Computed values

- FeAsTe (P21): r2SCAN Te 5s electron count per atom (filled states) 1.8, centroid of the occupied Te 5s PDOS (E_VBM = 0) -11.80 eV, Te 5p electron count per atom (filled states) 4.0, centroid of the occupied Te 5p PDOS (E_VBM = 0) -3.78 eV
- EuYAl6B8O24 (C2): r2SCAN Al 3p electron count per atom (filled states) 0.7, centroid of the occupied Al 3p PDOS (E_VBM = 0) -4.55 eV, B 2p electron count per atom (filled states) 1.0, centroid of the occupied B 2p PDOS (E_VBM = 0) -4.77 eV, O 2p electron count per atom (filled states) 5.0, centroid of the occupied O 2p PDOS (E_VBM = 0) -3.03 eV